tetragonal MoCrIr$_{6}$ [P4/mmm], -4.5% uniaxial strain along [100], other dimensions held
functional: DFT-PBEsol
mean nearest-neighbor separation: 2.570 Å
shortest Mo–neighbor distance in the first coordination shell: 2.579 Å
maximum distance from Mo to its first-shell neighbors: 2.700 Å

trigonal Mg$_{3}$S$_{2}$Te [P$\bar{3}$m1], -3% uniaxial strain along [11-20], other dimensions held
functional: hybrid DFT (HSE06)
mean nearest-neighbor separation: 2.665 Å
shortest Mg–neighbor distance in the first coordination shell: 2.609 Å
maximum distance from Mg to its first-shell neighbors: 2.852 Å